harmonic transition-state theory on optB88-vdW//rev-vdW-DF2 run on loss of one H atom from adsorbed CH₃CHCH₂N(CH₃)CH₃ to the Ni/Si-terminated NiSi(111) surface, leaving CH₃CHCHN(CH₃)CH₃* and H* (remark: the same calculation in rev-vdW-DF2 missed its lab check on barriers; the barrier may be too low, as DFT didn't follow the whole path) finished: log10 of the rate constant of the forward reaction in s⁻¹ at 200 °C = 2.5, log10 of the rate constant of the forward reaction in s⁻¹ at 300 °C = 4.6, log10 of the rate constant of the forward reaction in s⁻¹ at 400 °C = 6.1, log10 of the reverse rate constant in s⁻¹ at 300 °C, per site at unit coverages = 3.3
harmonic transition-state theory on rev-vdW-DF2 run on CNH₂* → NH₂* + C* on Al/Ni-terminated NiAl(110) (remark: this method missed its lab check on barriers) finished: log10 of the rate constant of the forward reaction in s⁻¹ at 200 °C = 5.4, log10 of the rate constant of the forward reaction in s⁻¹ at 300 °C = 6.6, log10 of the rate constant of the forward reaction in s⁻¹ at 400 °C = 7.5, log10 of the reverse rate constant in s⁻¹ at 300 °C, per site at unit coverages = 4.3